Computed values

Calculations on Pd2Mo2VTi [No. 74] with r2SCAN yield a volume per atom of 15 Å³/atom.